Calculated properties

When Cs$_{3}$Ca$_{3}$SeI$_{8}$ in Cm (far pair) is calculated with PET-OMat-S (machine-learned potential), the pair interaction energy (negative = attractive) is 0.560 eV.
We ran MS1 on Mg7PdC4 in Fd-3m (far pair) (remark: doubtful) and found that its pair interaction energy (negative = attractive) is -1.082 eV.
We ran PBEsol on Mg$_{5}$PbNb$_{2}$Ir$_{8}$ in Cmmm (middle pair) (remark: doubtful) and found that its pair interaction energy (negative = attractive) is 0.573 eV.
When W$_{4}$Sn$_{2}$TeS$_{7}$Se$_{4}$ in P1 (middle pair) is calculated with r2SCAN+rVV10 (remark: doubtful: the reference from which the result counts may be unsound), the pair interaction energy (negative = attractive) is 0.260 eV.
When Pd3Nb6S16Br2 in P1 (middle pair) is calculated with optB88-vdW (remark: doubtful: it includes the strain energy of another functional's geometry), the pair interaction energy (negative = attractive) is -0.233 eV.
When Zr5TaAsN5 in P1 (distant dopant pair) is calculated with PET-OMAD-S (machine-learned potential) (remark: doubtful: the cells may differ in a second way, such as a distortion that only some of them made, so their differences needn't come from the stated change), the pair interaction energy (negative = attractive) is -0.502 eV.
When Mg$_{7}$CdRh$_{4}$ in C2/m (close pair) is calculated with HSE06 (remark: doubtful: it includes the strain energy of another functional's geometry), the pair interaction energy (negative = attractive) is 0.000 eV.
When Bi$_{3}$Sb$_{3}$O$_{3}$AsS$_{5}$ in Cmm2 (middle pair) is calculated with TM (remark: doubtful: it includes the strain energy of another functional's geometry), the pair interaction energy (negative = attractive) is 1.013 eV.
When Zr$_{7}$TaAu$_{2}$C$_{4}$As$_{2}$ in P3m1 (middle pair) is calculated with r2SCAN (remark: doubtful: the cell, or its vacuum, may be too small for this result), the pair interaction energy (negative = attractive) is 0.040 eV.
When Mg$_{4}$NiB$_{15}$ in Cm (close pair) is calculated with mBEEF (remark: doubtful: it includes the strain energy of another functional's geometry), the pair interaction energy (negative = attractive) is -1.143 eV.
We ran PBEsol on Hf$_{15}$Te$_{10}$Br$_{2}$ in Cm (far pair) (remark: doubtful) and found that its pair interaction energy (negative = attractive) is -0.015 eV.
We ran r2SCAN on Ga$_{6}$Al$_{2}$P$_{2}$SiSb$_{5}$ in Amm2 (far pair) and found that its pair interaction energy (negative = attractive) is 0.065 eV.
When LiSn7Se8 in Fmmm (close pair) is calculated with r2SCAN (remark: doubtful: the k-mesh, or the interpolation on it, may be too coarse), the pair interaction energy (negative = attractive) is 0.493 eV.
We ran PBEsol on In$_{8}$PoS$_{7}$Se$_{4}$ in P1 (far pair) and found that its pair interaction energy (negative = attractive) is -0.037 eV.
When Sb$_{12}$Se$_{2}$Te$_{21}$ in P1 (close pair) is calculated with vdW-DF-C09 (remark: doubtful: it includes the strain energy of another functional's geometry), the pair interaction energy (negative = attractive) is -0.406 eV.
When In7PbO12 in P1 (close pair) is calculated with OFR2 (remark: doubtful: it includes the strain energy of another functional's geometry), the pair interaction energy (negative = attractive) is -0.222 eV.
We ran PBEsol on Ba$_{7}$ZrCa$_{4}$Au$_{4}$ in Fmm2 (close pair) (remark: doubtful) and found that its pair interaction energy (negative = attractive) is -0.256 eV.
We ran PET-MAD-S 1.6 (machine-learned potential) on HfZr9Ga6O2 in C2/m (middle pair) and found that its pair interaction energy (negative = attractive) is 0.007 eV.
When Mg$_{7}$AlPt$_{4}$ in C2 (middle pair) is calculated with PBEsol (remark: doubtful: the cell, or its vacuum, may be too small for this result), the pair interaction energy (negative = attractive) is 0.036 eV.
When Mg$_{11}$AuZn$_{2}$Ga$_{2}$ in P1 (far pair) is calculated with HSE06 (remark: doubtful: it includes the strain energy of another functional's geometry), the pair interaction energy (negative = attractive) is -0.103 eV.
We ran optB88-vdW on Zr$_{6}$Si$_{2}$O$_{15}$F in P1 (middle pair) (remark: doubtful: it includes the strain energy of another functional's geometry) and found that its pair interaction energy (negative = attractive) is 0.032 eV.
When Cu$_{5}$SbAs$_{2}$Se$_{8}$ in P1 (close pair) is calculated with LDA (remark: doubtful: it includes the strain energy of another functional's geometry), the pair interaction energy (negative = attractive) is -0.781 eV.
When Ge$_{3}$Bi$_{12}$Si$_{2}$Te$_{19}$ in P31m (far pair) is calculated with HSE06 (remark: doubtful: it includes the strain energy of another functional's geometry), the pair interaction energy (negative = attractive) is -0.772 eV.
When Hf$_{2}$Nb$_{16}$C$_{15}$ in P1 (close pair) is calculated with PBEsol (remark: doubtful: the reference from which the result counts may be unsound), the pair interaction energy (negative = attractive) is 0.134 eV.
We ran GFN1-xTB (tight binding) on AlGe13C2 in P1 (far pair) (remark: doubtful: it includes the strain energy of another functional's geometry) and found that its pair interaction energy (negative = attractive) is 0.119 eV.
We ran PBEsol on K$_{3}$Na$_{3}$Pt$_{3}$SbTe$_{5}$ in Cm (middle pair) and found that its pair interaction energy (negative = attractive) is 0.018 eV.
We ran r2SCAN+rVV10 on Sr$_{4}$Pt$_{2}$Cu$_{6}$PbAs$_{7}$ in C2 (close pair) (remark: doubtful: the cells may differ in a second way, such as a distortion that only some of them made, so their differences needn't come from the stated change) and found that its pair interaction energy (negative = attractive) is -0.107 eV.
We ran SevenNet-l3i5 (machine-learned potential) on Sr2Cu7AgAs4 in C2/m (close pair) and found that its pair interaction energy (negative = attractive) is 0.057 eV.
When Zr$_{6}$N$_{7}$Br in P1 (close pair) is calculated with HSE06 (remark: doubtful: it includes the strain energy of another functional's geometry), the pair interaction energy (negative = attractive) is -8.556 eV.
When Ti$_{7}$WSn$_{2}$C$_{4}$P$_{2}$ in P3m1 (middle pair) is calculated with HSE06 (remark: doubtful: it includes the strain energy of another functional's geometry), the pair interaction energy (negative = attractive) is 0.026 eV.
We ran r2SCAN+SOC on Ir$_{13}$AuRh$_{2}$ in Pmma (middle pair) (remark: doubtful: it includes the strain energy of another functional's geometry) and found that its pair interaction energy (negative = attractive) is -0.027 eV.
When La$_{4}$Pt$_{2}$Pd$_{6}$Al$_{7}$Ni in P$\bar{4}$2m (far pair) is calculated with PBEsol (remark: doubtful), the pair interaction energy (negative = attractive) is -0.085 eV.